crystal; space group; system; functional; shear modulus μ [GPa]; elastic modulus (E) [GPa]; measured
K3Na3Sc2In4O12; #12; -; DFT (r2SCAN); 62; 155; -
V2P2O7; #14; -; r²SCAN+U; 55; 143; -
La7Po8; #225; -; r²SCAN+rVV10; 23; 60; -
MgHgO2; #166; -; DFT (r2SCAN); 29.4; 80.9; -
Cu3Al; #139; -; DFT (PBEsol); 44; 121; Cu3Al (bcc, Im-3m): Young's modulus = 81.4 GPa (polycrystal, 873 K)
Y3Te2Se; #164; -; DFT (r2SCAN); 29; 76; -
Ti4SiN3; P63/mmc; -; DFT (r2SCAN); 151; 371; -
Li2BaNd2Sc2Te6; #166; -; DFT (r2SCAN); 22; 57; -
Ba3Y2Cu2PtO10; #12; -; r²SCAN+U; 56; 144; -
Gd3YO6; #206; -; DFT (r2SCAN); 60; 158; -
FeCoNi6; #225; -; DFT (r2SCAN); 104; 269; -
Zr3Te4; #160; -; r²SCAN+rVV10; 26; 66; -
TiCo4Be3; #123; -; DFT (r2SCAN); 126; 315; -
MgWSiN4; R3; no spin; DFT (r2SCAN); 56; 149; -
Zr4Al5C7; P63/mmc; -; r²SCAN+rVV10; 156; 372; -
AgIn5S8; F-43m; -; DFT (r2SCAN); 22; 61; -